DFT results

crystal	space group	method	result
MnAgIn2Te4	I-42m	r2SCAN meta-GGA	elastic constant C44 14.78 GPa; largest spin moment on one atom 4.376 μB
Cs₂HfClBr₅	No. 107	PET-OMat-S (machine-learned potential)	elastic constant C44 4.28 GPa; Poisson's ratio (Hill average) 0.293; longitudinal speed of sound in a polycrystal 1.707 km/s; transverse speed of sound in a polycrystal 0.924 km/s; elastic Debye temperature 90.78 K